CuCoCrO4 (#91) was studied in r2SCAN+U, where its calculated least direct gap equals 0.24 eV.

Within HSE06, CeNpSe2S (Cmcm) is found to have a calculated band gap of 0.40 eV.

Li2Cr2PaO7 (#8) was studied in r2SCAN+U, where its mean Bader charge (Li) equals 0.90 e, its mean Bader charge (Cr) equals 1.96 e, its mean Bader charge (Pa) equals 2.96 e and its mean Bader charge (O) equals -1.24 e.

Within r2SCAN, Ba2Si (P-62m) is found to have an electrons per atom (filled shells, Ba 5p) of 6.0, a band centre from the Fermi level (filled shells, Ba 5p) of -14.23 eV, an electrons per atom (filled shells, Si 3p) of 4.3 and a band centre from the Fermi level (filled shells, Si 3p) of -1.09 eV.

Within r2SCAN+U, Sr2La2MgMnO8 (#123) is found to have a hole mass (in the ab plane) of 1.1 m_e.

Within r2SCAN+U, Cs2NaCeBr6 (Fm-3m) is found to have a magnetic moment of 0.10 μB per atom.

La4RuAg (C2/c) was studied in r2SCAN, where its plasma frequency equals 2.06 eV, its rms Fermi velocity equals 2.31 ×10⁵ m/s, its resistivity times mean free path equals 28.5 ×10⁻¹⁶ Ω m², its lowest plasma frequency equals 1.87 eV, its highest plasma frequency equals 2.17 eV and its resistivity times mean free path along best axis equals 25.8 ×10⁻¹⁶ Ω m².

Y2AgAu (P4/mmm) was studied in r2SCAN, where its shear modulus equals 32.4 GPa, its Young's modulus equals 85.9 GPa, its Poisson ratio equals 0.33, its density equals 8.56 g/cm³, its hydrostatic bulk modulus equals 82.7 GPa and its universal anisotropy index equals 0.03.

Within r2SCAN, SrPtN (#123) is found to have a reflectance (450 nm) of 48 %, a reflectance (550 nm) of 47 %, a reflectance (633 nm) of 45 % and a reflectance (650 nm) of 45 %.

MgNi2O3 (Immm) was studied in r2SCAN+U, where its elastic constant (C11) equals 356 GPa, its elastic constant (C12) equals 111 GPa, its elastic constant (C13) equals 127 GPa, its elastic constant (C22) equals 370 GPa, its elastic constant (C23) equals 109 GPa and its elastic constant (C33) equals 349 GPa.

Tl2IrI2Br4 (#12) was studied in r2SCAN+rVV10, where its energy above hull equals 47 meV/atom, its cohesive energy equals 2.88 eV/atom, its density equals 6.94 g/cm³ and its formation energy with spin-orbit coupling equals -0.493 eV/atom.

Within r2SCAN, Cs2LaNp3O12 (#166) is found to have a volume of 19.3 Å³ per atom.

Ba3TiIr2O9 (#194) was studied in r2SCAN, where its elastic constant (C11) equals 243 GPa, its elastic constant (C12) equals 107 GPa, its elastic constant (C13) equals 97.8 GPa, its elastic constant (C33) equals 271 GPa and its elastic constant (C44) equals 57.3 GPa.

Within r2SCAN, PdAsSe (P21/c) is found to have a unscreened plasma energy of free electrons of 3.35 eV, a least unscreened plasma energy over polarisations of 2.93 eV, a lowest plasmon of 19.19 eV, a sunlight absorbed by an opaque piece of 47 %, a daylight through a 10 nm film of 25 % and a width of hyperbolic range of 0.00 eV.

ordered YCu2Ge0.5Si1.5 (#115) was studied in r2SCAN, where its field gradient Vzz (Y) equals 3.43 ×10²¹ V/m², its field gradient's asymmetry (Y) equals 0.13, its field gradient Vzz (Ge) equals -11.4 ×10²¹ V/m², its field gradient's asymmetry (Ge) equals 0.00, its quadrupole coupling size (Ge) equals 54.2 MHz and its highest NQR line (Ge) equals 9.03 MHz.

Hf4ZrIn (C2/m) was studied in r2SCAN, where its absorption of a small sphere in water (400 to 700 nm) equals 16 μm²/μm³ and its absorption of a small sphere in water (700 to 1350 nm) equals 4.8 μm²/μm³.

Within r2SCAN, Ba6Sr10Ca (#162) is found to have a formation energy of 0.06 eV per atom.

Ga3VO7 (#160) was studied in GW (G0W0 from r2SCAN), where its calculated least direct gap equals 5.82 eV, its quasiparticle weight at valence top equals 0.76, its quasiparticle weight at conduction bottom equals 0.74, its calculated band gap with spin-orbit coupling equals 5.82 eV and its calculated least direct gap with spin-orbit coupling equals 5.82 eV.

La4ZnGaN (Cmcm) was studied in r2SCAN, where its mean Bader charge (La) equals 1.30 e, its mean Bader charge (Zn) equals -1.57 e, its mean Bader charge (Ga) equals -1.79 e and its mean Bader charge (N) equals -1.82 e.

MgPt6Al5 (#12) was studied in r2SCAN, where its states at the Fermi level per eV per atom of its element (Pt 5d) equals 0.21 and its states at the Fermi level per eV per atom of its element (Al 3p) equals 0.24.

VSbS3 (#62) was studied in r2SCAN+rVV10, where its bulk over shear modulus equals 1.44, its longitudinal sound speed equals 4.32 km/s, its transverse sound speed equals 2.60 km/s, its mean sound speed equals 2.87 km/s, its Debye temperature equals 312 K and its minimum lattice thermal conductivity equals 0.71 W/(m K).

La2Cu2Si (#65) was studied in r2SCAN, where its mean Bader charge (La) equals 1.34 e, its mean Bader charge (Cu) equals -0.68 e and its mean Bader charge (Si) equals -1.31 e.

Ti2Zn3Ga3 (#47) was studied in r2SCAN, where its plasma frequency equals 4.78 eV, its rms Fermi velocity equals 6.63 ×10⁵ m/s, its resistivity times mean free path equals 15.5 ×10⁻¹⁶ Ω m², its lowest plasma frequency equals 4.36 eV, its highest plasma frequency equals 4.98 eV and its resistivity times mean free path along best axis equals 13.7 ×10⁻¹⁶ Ω m².

Within HSE06, CeMnON (#26) is found to have a calculated least direct gap of 1.40 eV.

Within HSE06, Sr2SnGeN (#11) is found to have a calculated band gap with spin-orbit coupling of 0.00 eV.

MnAl2SeS3 (P1) was studied in r2SCAN, where its field gradient Vzz (Mn) equals 2.19 ×10²¹ V/m², its field gradient's asymmetry (Mn) equals 0.57, its quadrupole coupling size (Mn) equals 17.5 MHz, its highest NQR line (Mn) equals 4.96 MHz, its field gradient Vzz (Se) equals -13.6 ×10²¹ V/m² and its field gradient's asymmetry (Se) equals 0.66.

MoRu3 (#194) was studied in r2SCAN, where its colour CIELAB (L*) equals 84, its colour CIELAB (a*) equals 1, its colour CIELAB (b*) equals -3 and its colour CIELAB (C*) equals 3.

Zr5Cu3 (P4/mmm) was studied in r2SCAN, where its formation energy equals -0.12 eV per atom.

Within r2SCAN+U+rVV10, MnH2Br4 (P-1) is found to have a mean Bader charge (Mn) of 1.36 e, a mean Bader charge (H) of 0.23 e and a mean Bader charge (Br) of -0.45 e.

Ni3Sb2S2 (#199) was studied in r2SCAN, where its mean Bader basin volume (Ni) equals 12.0 Å³, its mean Bader basin volume (Sb) equals 22.7 Å³ and its mean Bader basin volume (S) equals 19.5 Å³.

Zr4Co3In16 (#123) was studied in r2SCAN, where its absorption of a small sphere in water (400 to 700 nm) equals 11 μm²/μm³ and its absorption of a small sphere in water (700 to 1350 nm) equals 4.7 μm²/μm³.

Within r2SCAN, La2Ni4Ge3As (#99) is found to have a states at the Fermi level per eV per atom of its element (La 5d) of 0.70, a states at the Fermi level per eV per atom of its element (La 4f) of 0.078, a states at the Fermi level per eV per atom of its element (Ni 3d) of 0.77, a states at the Fermi level per eV per atom of its element (Ge 4s) of 0.044, a states at the Fermi level per eV per atom of its element (Ge 4p) of 0.38 and a states at the Fermi level per eV per atom of its element (As 4s) of 0.032.